Computed values

* O vacancy with added 2 H near the interface of La-doped HfO2/SiO2 on Si(001), 0.2 Å into the amorphous HfO2 from interface 2, the first interface of SiO2 with HfO2: HISS (remark: one site in one model; the same calculation in HSE06 missed its lab check) ε(+2/0) − E_VBM, Si 1.21 eV
* O vacancy with added 2 H near the interface of SiO2 on Si(001) (model 2), 0.8 Å into the Si from interface 1: TASK (remark: one site in one model; one charge is only metastable; the same calculation in HSE06 missed its lab check) ε(+2/0) − E_VBM, Si -0.79 eV, ε(+1/0) − E_VBM, Si -1.60 eV, ε(0/-1) − E_VBM, Si 2.78 eV, ε(0/-2) − E_VBM, Si 1.82 eV
* a Si vacancy near the interface of Si2N2O on Si(001), 2.3 Å into the Si from interface 1, at a site bonded to 4 Si: r²SCAN (remark: one site in one model; one charge is only metastable; a nearby site is lower; a lower state of another sort isn't counted; includes a wider rearrangement of the stack; the same calculation in HSE06 missed its lab check) ε(0/-1) − E_VBM, Si 1.24 eV
* regular Si-Si bond with 2 added H in the interfacial region of Si4O5N2 on Si(001), 0.1 Å into the amorphous Si4O5N2 from interface 2: HSE (remark: one site in one model; one charge is only metastable; the passivant doesn't stay bonded at the defect; the defect moves or rebonds away from this site; includes a wider rearrangement of the stack; this method missed its lab check) ε(+1/0) − E_VBM, Si -0.76 eV